First-principles data

| Crystal | Symmetry | System | Method | Remark | Calculated gap between filled and empty levels [eV] |
|---|---|---|---|---|---|
| Ge3Si7 | Cm, No. 8 | substitutional Mg on the Si site (site 2 of 7), substitution level 1/21 | GGA-PBEsol | doubtful: the moment doesn't fit the electron count, so bands are partly filled on this k-mesh | 0.000 |
| GaAlSb2 | R3m, No. 160 | substitutional Pb on the Al site, +2.4% (0001) biaxial strain ({111} of the parent cubic lattice), 1 out of 7 replaced | AM05 | - | 0.000 |
| CaZrTa2O8 | C2, No. 5 | neutral O vacancy (site 2 of 4), 24 atoms per supercell | GGA-PBE | - | 1.008 |
| Ga3AlSb4 | Pm, No. 6 | neutral antisite Ga on the Al sublattice (site 2 of 2), 32 atoms per supercell | DFT-LDA | - | 0.023 |